r²SCAN+rVV10 run on Bi2Mg3O6(OH)4 in Cm, monoclinic finished: net magnetic moment = 0.00 μB per atom
r²SCAN+U run on Pb5V3O13 in P-1, triclinic finished: net magnetic moment = 0.00 μB per atom